{"formula": "wurtzite AlN", "sg": "#186", "case": "carbon-scandium pair (C_{N}–Sc_{Al}), charge +3, atom: Sc with 3 N at 2.03 to 2.09 Å and 1 C at 2.38 Å, part of the defect", "xc": "r2SCAN ΔSCF", "remark": "such values missed their lab check, which had only other elements", "final-state relaxation contribution to the Sc 2p BE shift (reference: Sc on the Al sublattice at charge 0) [eV]": -0.31}